Computed values

| compound | system | theory | remark | result |
|---|---|---|---|---|
| Si(001)/SiO2 interface | Si dangling bond (backed by three Si, a centre of the Pb family) near the interface, 0.9 Å into the Si from interface 1, total charge 0, reaction: Si-F + H2O → Si-OH + HF | HISS | one path at one site in one model; the reactants have a lower arrangement; not checked against measurements | initial-state energy relative to the isolated neutral passivated site and gas-phase H2O 0.40 eV |
| •Si≡Si3 defect near the HfSiO4/Si(001) interface | 0.5 Å into the Si from interface 2, the lower (001) face of Si against HfSiO4, total charge 0, reaction: Si-Cl + H2O → Si-OH + HCl | DFT-r2SCAN | one path at one site in one model; not checked against measurements | initial-state energy relative to the isolated neutral passivated site and gas-phase H2O -0.70 eV; ΔE of the final state (reference: passivated site alone at q = 0 and free H2O) 0.68 eV |